First-principles data

- TaRh2Zn in I4/mmm, copper incorporated on the rhodium sublattice, 1 in 16: DFT (PBEsol) energy of substitution 1.51 eV
- La5Cu2Bi in I4/mcm, lead incorporated on the bismuth sublattice, 1 in 4: mTASK near-Fermi-level density of states (DOS, window half-width ≈ 0.4 eV) 0.866 states/eV per atom
- Ni2AgIn in P-3m1, (10-10) surface, 5.8 Å film: DFT (r2SCAN) γ_surf 1.38 J/m2
- Ca2Rh3Zn in R-3m: r²SCAN+D3(BJ)-ATM near-Fermi-level density of states (DOS, window half-width ≈ 0.4 eV) 0.787 states/eV per atom
- Na2PbI4 in Cmmm: SOGGA11 (remark: doubtful) orientationally averaged electronic relative permittivity ε_r,∞ 3.649, polarization-averaged long-wavelength refractive index 1.910
- Cd5ZnS3Se3 in R3, Sb substituting for Se (site 3 of 3), 1 in 12: DFT (PBEsol) total magnetic moment per cell 1 μ_B, largest atomic spin magnetic moment 0.227 μ_B
- MgCd3Se4 in P3m1, neutral vacant cadmium site (site 3 of 3), 32-atom cell, from the pure elements: PET-OMat-S (machine-learned potential) formation energy 3.14 eV
- Sc2Zn3O6 in R3m, neutral Zn vacancy (site 2 of 3), 44-atom cell: DD-RSH-CAM (remark: doubtful) computed largest energy gap near the Fermi level 2.825 eV, computed gap between the highest occupied and lowest unoccupied levels 2.825 eV
- In3Ga9Al12Ge2As22 in P1, close pair: r²SCAN+D3(BJ)-ATM (remark: doubtful) computed largest energy gap near the Fermi level 0.537 eV
- BaSr2AlO4F in I4/mcm, bismuth incorporated on the strontium sublattice, 1 in 8: hybrid DFT (HSE06) energy of substitution 6.32 eV
- TiNb3Co8 in P3m1, tantalum incorporated on the niobium sublattice (next to 12 Co and 4 Nb), 1 in 9: MACE-MPA-0 (machine-learned potential) energy of substitution -0.24 eV
- Zn6SiGe2O12 in P1: DFT (r2SCAN) hole effective mass (harmonic mean over directions) 3.330 m_0, highest Γ-point phonon frequency of the simulation cell 930.5 cm-1, enthalpy of mixing ΔH_mix from the R-3 end members Zn2SiO4 and Zn2GeO4 2.970 meV per atom
- Sr2Cu4AlGe3 in C222, nickel incorporated on the copper sublattice (site 3 of 3), 1 in 12: hybrid DFT (HSE06) near-Fermi-level density of states (DOS, window half-width ≈ 0.4 eV) 0.354 states/eV per atom
- Ti6CO2 in P-31m, B substituting for O, 1 in 6: MACE-MPA-0 (machine-learned potential) energy of substitution 4.64 eV
- V3GaC2 in P63/mmc, germanium incorporated on the gallium sublattice, 1 in 8: hybrid DFT (HSE06) near-Fermi-level density of states (DOS, window half-width ≈ 0.4 eV) 0.384 states/eV per atom
- FeIn2Se4 in I-42m, (1 0 1) facet, 5.1 Å film: DFT-LDA (remark: doubtful: it includes the strain energy of another functional's geometry) γ_surf 0.41 J/m2
- Cd2Nb2O7 in C2/m: DFT (PBEsol) median photon energy hν for optical transitions 7.338 eV
- ilmenite NiTiO3 in R-3: PBEsol+U (remark: not the ground state) largest atomic spin magnetic moment 1.747 μ_B; vs experiment: ordered moment = 2.3 μB (for Ni, neutron diffraction)
- Ta5Nb4Pt, (110)-cut slab, about 9 Å thick ({110} on the underlying cubic axes), with Zr for the outermost Nb: hybrid DFT (HSE06) work function 4.38 eV
- Pb2O3 in Pnma, (001) surface, 5.9 Å film: r²SCAN+rVV10 EA 3.92 eV
- Mg5Rh2Pt in Pbam, nickel incorporated on the platinum sublattice, 1 in 4: r²SCAN+rVV10 near-Fermi-level density of states (DOS, window half-width ≈ 0.4 eV) 0.378 states/eV per atom
- Zr4AgZn in P4/mmm: DFT (r2SCAN) a-axis lattice constant 3.278 angstrom, cell length c 11.63 angstrom
- B1 TiC, rhodium incorporated on the titanium sublattice, 1 in 16: MS-PBEl (remark: doubtful: it includes the strain energy of another functional's geometry) energy of substitution 3.77 eV
- Zr6SeS3 in Amm2: PET-MAD-S 1.6 (machine-learned potential) volume per atom 20.4 A^3/atom